Q: What does DFT-r2SCAN give for monoclinic NdMoBO6 (space group #14)?
A: The 5d-projected electron count per Nd site in the occupied bands is 1.1, the neodymium 5d band centre (filled states only, valence band top at zero) is -2.76 eV, the 4d-projected electron count per Mo site in the occupied bands is 3.4, the molybdenum 4d band centre (filled states only, valence band top at zero) is -3.66 eV, the 2p-projected electron count per B site in the occupied bands is 1.1 and the boron 2p band centre (filled states only, valence band top at zero) is -5.19 eV.

Q: What does DFT-r2SCAN give for orthorhombic LaNi3In6 (space group #59)?
A: The 5s-projected electron count per In site in the occupied bands is 1.1, the centroid of the occupied In 5s PDOS (EF = 0) is -5.69 eV, the 5p-projected electron count per In site in the occupied bands is 2.1 and the centroid of the occupied In 5p PDOS (EF = 0) is -3.22 eV.

Task: estimate the DFT-r2SCAN result for hexagonal CaRh6Sn3Si (space group #187).
Answer: 3p-projected electron count per Si site in the occupied bands 2.6 and centroid of the occupied Si 3p PDOS (EF = 0) -4.39 eV

Q: What does DFT-r2SCAN give for cubic Ni21Sb2P6 (space group #225)?
A: The g(EF) is 0.52 per eV per atom.